With HSE06+D3(BJ), we obtain for a sheet of TaMoS4 (space group Pmma) (2 layers) a work function of 6.20 eV.
Calculations on the (110) surface of Nb4Ru5Zn (space group No. 123) (slab thickness = 8.9 Å) with r2SCAN yield a work function of 4.51 eV.
With HISS, we obtain for a film, in (10-10) orientation, of Ca2Cu3 (thickness t ≈ 11 Å) a work function of 3.13 eV.
Calculations on the (010) surface of Au3Mg8Sn2 (space group No. 65) (slab thickness = 20.5 Å) with mBEEF yield a work function of 4.58 eV.
Calculations on the (10-10) surface of In3Se (space group No. 166) (slab thickness = 3.4 Å) with PBEsol (remark: doubtful) yield a work function of 4.13 eV.
With SCAN+rVV10, we obtain for the (110) surface of AuNbZr2 (space group No. 123) (slab thickness = 4.8 Å) a work function of 4.07 eV.
Calculations on the (110) surface of Nb2Ru3Ti (space group No. 123) (slab thickness = 8.6 Å) with PBEsol yield a work function of 4.53 eV.
With PBEsol, we obtain for the (100) surface of TiMo (space group Pmmn) (6.6 Å film) a work function of 4.63 eV.
Calculations on the (100) surface of Al2NbNi (space group No. 119) (slab thickness = 3.8 Å) with MS1 yield a work function of 3.94 eV.
With r²SCAN+rVV10, we obtain for the (110) surface of LiRhSnZr (space group No. 216) (slab thickness = 6.8 Å) a work function of 3.29 eV.
With PBEsol, we obtain for the (10-10) surface of AlIn2La6 (space group No. 189) (slab thickness = 7.3 Å) a work function of 3.09 eV.
Calculations on the (001) surface of Fe8Al2Si (space group C2/m) (5.3 Å film) with HSE06 yield a work function of 3.76 eV.
Calculations on the (100) surface of EuIr2Si2 (space group No. 139) (slab thickness = 4.1 Å) with PBEsol yield a work function of 4.27 eV.
With r2SCAN, we obtain for the (110) surface of Ta5W4 (space group No. 139) (slab thickness = 6.8 Å) a work function of 4.86 eV.
Calculations on the (110) surface of fluorite protactinium(IV) oxide (slab thickness = 9.5 Å) with HISS yield a work function of 2.15 eV.
With r2SCAN, we obtain for a film, in (10-11) orientation, of BiF6Fr2 (~8 Å thick, indexed on the ordered crystal's axes, outermost F replaced by Cl) (remark: doubtful) a work function of 6.52 eV.
With HSE12, we obtain for the (110) surface of AuHfIn (space group No. 139) (slab thickness = 9.5 Å) a work function of 4.49 eV.
With r2SCAN, we obtain for the (11-20) surface of C2Nb2Ta (space group No. 166) (slab thickness = 9.4 Å) a work function of 3.40 eV.
Calculations on the (100) surface of Au2BaCa2 (space group No. 139) (slab thickness = 4.8 Å) with HSE06 yield a work function of 2.32 eV.
Calculations on the (010) surface of Mg4La2IrRh (space group Amm2) (4.1 Å film) with r²SCAN+SOC yield a work function of 3.03 eV.
Calculations on the (110) surface of Pt2NiAg (space group P4/mmm) (5.8 Å film) with optPBE-vdW yield a work function of 5.31 eV.
With LDA, we obtain for the (110) surface of V2FeGa (space group Ama2) (9.3 Å film) a work function of 4.61 eV.
Calculations on Br substituting for Se (next to 3 Bi) in a sheet of Ge2Bi2Se5 (5% Br) with HSE06 (remark: doubtful: the cells may differ in a second way, such as a distortion that only some of them made, so their differences needn't come from the stated change) yield a work function of 4.18 eV.
With PBEsol, we obtain for the (100) surface of Ir2Mg2Si (space group No. 127) (slab thickness = 6.1 Å) a work function of 3.98 eV.
With r²SCAN+D3(BJ)-ATM+SOC, we obtain for the (11-20) surface of TaVB4 (space group P6/mmm) (7.6 Å film) a work function of 4.94 eV.
Calculations on the (10-10) surface of CMgTi2 (space group No. 194) (slab thickness = 13.3 Å) with PBEsol yield a work function of 3.22 eV.
Calculations on the (100) surface of Ba2InPt2 (space group No. 15) (slab thickness = 10.1 Å) with r²SCAN+D3(BJ)-ATM yield a work function of 2.26 eV.
With PBEsol, we obtain for the (100) surface of AsCaPPd2 (space group No. 107) (slab thickness = 4.2 Å) a work function of 3.99 eV.
With PBEsol, we obtain for the (101) surface of Ti3IrCo2 (space group P4/mmm) (8.4 Å film) a work function of 4.08 eV.
With r²SCAN+SOC, we obtain for the (110) surface of Ti3Ir2Pt (space group P4/mmm) (8.1 Å film) a work function of 4.26 eV.
Calculations on the (100) surface of GaPd2Y (space group No. 62) (slab thickness = 10.9 Å) with r²SCAN+D3(BJ)-ATM yield a work function of 4.34 eV.
With r2SCAN, we obtain for the (010) surface of In4Sn5 (space group C2/m) (4.8 Å film) a work function of 4.42 eV.